a dielectric-dependent hybrid + SOC run on LaInO3/LaYO3 (substrate: LaYO3(001)) (remark: this method failed a lab check: barrier for electrons) finished: electron barrier from the first layer into the second = 2.100 eV
a dielectric-dependent hybrid + SOC run on LaScO3/BaTiO3 on LaScO3(001) (remark: this method failed a lab check: barrier for electrons) finished: electron barrier from the first layer into the second = -2.723 eV
r2SCAN+rVV10 run on TiSi2(001) [Cmcm] deposited on NdSe(100) finished: work of separation = 1.40 J/m², shortest distance across = 2.83 Å, contact potential = 2.02 eV
r2SCAN with HSE06 band edges run on crystalline NiW–amorphous HfSiO4 interface, with 4.5 interfacial O atoms per nm² (remark: a learned potential made the glass; doubtful) finished: hole barrier = 3.715 eV
HSE06 + SOC run on GaP0.125Sb0.875/InP on InP(001) finished: electron barrier from the first layer into the second = -0.502 eV, hole barrier from the first layer into the second = 1.112 eV, calculated first layer's gap = 0.773 eV, calculated second layer's gap = 1.384 eV
r2SCAN+rVV10 run on Fm-3m Fe3Al(111) on Pm-3n W(111) finished: work of separation = 6.29 J/m², shortest distance across = 2.47 Å, contact potential = -0.55 eV
r2SCAN+rVV10 run on ZrN(100) deposited on Li3Sb(100) (remark: this method failed a lab check: work of separation) finished: work of separation = 1.29 J/m²
r2SCAN with HSE06 band edges run on 3C-SiC(001) with a CoSi2 overlayer (remark: this method failed its lab check) finished: electron barrier = 0.57 eV, hole barrier = 1.66 eV; vs experiment: CoSi2 on SiC: Schottky barrier for electrons 1.05 eV (n-type, lightly doped), Schottky barrier for holes 1.9 eV (p-type, lightly doped)
r2SCAN+rVV10 with HSE06 band edges run on ZrGe(001)/MoO3(100) interface (remark: this method failed a lab check: a barrier's change between two metals on one substrate) finished: electron barrier = 0.27 eV, hole barrier = 2.94 eV
r2SCAN+rVV10 with HSE06 band edges run on GaSe on MoTeS (remark: this method failed a lab check: barrier for holes) finished: hole barrier from the lower sheet into the upper = 0.136 eV
r2SCAN with hybrid band edges run on amorphous Ga0.6Si0.4O1.7/GaN (remark: a learned potential made the glass) finished: hole barrier = 1.607 eV
r2SCAN+rVV10 with HSE06 band edges run on AlGaN2(010) [wurtzite (10-10)]/Ca3BiN(100) stack finished: valence offset (film less substrate) = -3.98 eV, conduction offset (film less substrate) = -0.30 eV
r2SCAN+rVV10 run on AlB2(10-11) deposited on BaPbO3(001) (remark: this method failed a lab check: work of separation) finished: work of separation = 4.72 J/m²
r2SCAN+rVV10 run on Sc2Se3(001) deposited on SnS2(0001) finished: work of separation = 0.29 J/m², shortest distance across = 3.01 Å, interface dipole = -0.03 eV
r2SCAN with HSE06 band edges run on Ge(110) with a LaSi2 overlayer finished: electron barrier = 0.66 eV, hole barrier = 0.00 eV
r2SCAN+rVV10 with HSE06 band edges run on CaGeN2(101)/SrAl4O7(100) stack finished: valence offset (film less substrate) = 2.01 eV, conduction offset (film less substrate) = 0.42 eV
r2SCAN run on Zr2Rh on c-BN(001) finished: interface energy = 1.63 J/m²
r2SCAN+rVV10 run on Pd(100) deposited on SrTiO3(100) finished: shortest distance across = 2.15 Å, interface dipole = 0.69 eV
r2SCAN+rVV10 with HSE06 band edges run on Ti2AlN(0001)/NaNO3(0001) interface (remark: this method failed a lab check: a barrier's change between two metals on one substrate) finished: electron barrier = 0.61 eV, hole barrier = 4.53 eV
r2SCAN run on substitutional Sn on the Ge/Si site at the CoSi2(001)/Si0.5Ge0.5(001) interface, 1.62×10¹⁴/cm² (remark: the contact is strongly strained; an idealized interface; this method failed its lab check) finished: segregation energy (from the interior of Si0.5Ge0.5) = -0.04 eV, segregation energy (from the interior of CoSi2) = -0.95 eV, partition energy (inside CoSi2 less inside Si0.5Ge0.5) = 0.91 eV
r2SCAN+rVV10 with HSE06 band edges run on BAs(111)B/trigonal La2O3(0001) stack finished: valence offset (film less substrate) = 2.98 eV, conduction offset (film less substrate) = -0.54 eV
dielectric-dependent PBE0 run on amorphous Zr0.9Sc0.1O1.19N0.51 on GaN (remark: a learned potential made the glass) finished: calculated insulator gap = 3.876 eV
r2SCAN+rVV10 run on CrB4(101) deposited on SrZnF4(001) (remark: this method failed a lab check: work of separation) finished: work of separation = 0.83 J/m²
r2SCAN+rVV10 with HSE06 band edges run on InGaP2(001) [zincblende (100)]/Sr2Si(001) stack finished: valence offset (film less substrate) = -0.42 eV, conduction offset (film less substrate) = 0.57 eV